Computed values

| Compound | Symmetry | Case | Method | Result |
|---|---|---|---|---|
| GaAlNAs | P3m1 | C_As center, 11.1% C | PBEsol | lattice parameter a 3.511 angstrom; c-axis length 5.912 angstrom; mean dopant–neighbour distance over the 4 closest atoms 1.958 angstrom; volume change per atom -4.290 % |
| Zn3InGaO6 | R3m | - | PBEsol | lattice parameter a 3.289 angstrom; c-axis length 41.37 angstrom |